First-principles data

- ScPd in No. 221: r2SCAN+rVV10 density 7.11 g/cm³, energy above competing phases -69 meV/atom, cohesive energy 5.23 eV/atom, states at Fermi level 0.59 per eV per atom
- wurtzite AlSb in No. 186: r2SCAN+rVV10 density 4.23 g/cm³, energy above competing phases 7 meV/atom, cohesive energy 3.50 eV/atom; vs expt.: AlSb (F-43m): density 4.26 g/cm³ (300 K); AlSb (zincblende, F-43m): cohesive energy 165 kcal/mol